DFT results

PBEsol on rescaled r2SCAN geometries predicts that a free-standing [001] nanowire (d = 0.86 nm) of palladium monosilicide (PdSi) in Pnma, orthorhombic (24 atoms per repeat, as Pd12Si12) (remark: not checked against measurements; partly reconstructed from the ideal cut) has a formation energy per atom relative to the parent bulk crystal at 0 K of 0.706 eV atom⁻¹ and an excess energy per unit nominal surface area at 0 K of 1.66 J/m².